Computed values

| Crystal | Symmetry | System | Theory | Remark | Electron affinity [eV] |
|---|---|---|---|---|---|
| SrHI | No. 129 | 2D form, number of layers: 2 | LDA | - | 2.94 |
| NbOBr2 | - | vanadium substitutional on Nb in a sheet, 1 in every 8 substituted | LDA | - | 4.78 |
| ordered Cs0.2Rb0.8Br (001) | No. 71 | 12.2 Å slab | SCAN+rVV10 | - | 1.34 |
| TlNO2 (10-10) | No. 152 | 6.4 Å slab | PBEsol | - | 3.64 |
| ruthenium niobium oxide RuNbO4 | No. 113 | (100)-oriented surface, 9.6 Å slab | HSE06 | doubtful | 5.89 |
| hafnium zirconium tin selenide HfZrSnSe6 | No. 146 | 2D form, number of layers: 2 | r2SCAN-L | - | 5.55 |
| CsAuTe2Se (110) | No. 15 | 11.6 Å slab | LDA | - | 3.74 |
| cobalt iodide CoI3 | No. 148 | 2D form, number of layers: 3 | HSE06 | - | 4.29 |